compound	space group	system	functional	remark	result	measured
AuBiCo₂O₄	C2/m, no. 12	-	PET-OMat-S (machine-learned potential)	-	wavenumber of the lowest-lying optical phonon at the Brillouin zone centre (negative if imaginary) 54.17 cm-1	-
cubic strontium fluoride	-	-	PBE	-	wavenumber of the lowest-lying optical phonon at the Brillouin zone centre (negative if imaginary) 195.2 cm-1; ⟨ε_∞⟩ 2.215	electronic permittivity 2.07 (fluorite, 80 K)
In₂N₅Sc₂Y	R3m, no. 160	+0.75% [11̄00] uniaxial strain	PBE	-	V/N 12.8 Å³/atom	-
BiKNb₂O₆	Fm3̄m, no. 225	-	MACE-MPA-0 (machine-learned potential)	without LO-TO splitting	ω_max(Γ) 691 cm-1	-